DFT results

BEEF-vdW on rev-vdW-DF2 geometries run on bare Rh(111), ordered monolayer of the phosphonic acid C18H39O3P (R-PO(OH)2 → RPO3H* + ½ H2, R = octadecyl), 3.22 molecules per nm², 1 per cell (remark: this kind of calculation missed its lab check; such changes were mostly too negative) finished: work function shift ΔΦ on coating = -1.45 eV
r2SCAN+rVV10 on rev-vdW-DF2 geometries run on adsorbate-free GaN(101̄0), ordered monolayer of the phosphonic acid C6H2F5O3P (R-PO(OH)2 → RPO3H* + H*, R = pentafluorophenyl, H* on a surface anion), 2.43 molecules per nm², 2 per cell (remark: this kind of calculation missed its lab check; such changes were mostly too negative; protons moved, so the layer isn't quite the equation's product) finished: coating-induced work function change Δφ from the vacuum level shift under flat-band conditions = 1.86 eV
optB88-vdW on rev-vdW-DF2 geometries run on bare Co(0001) substrate, ordered monolayer of the thiol C18H38S (R-SH → RS* + ½ H2, R = octadecyl), 3.81 molecules per nm², 1 per cell (remark: this kind of calculation missed its lab check; such changes were mostly too negative; noisy by about 0.05 eV) finished: work function shift ΔΦ on coating = -1.75 eV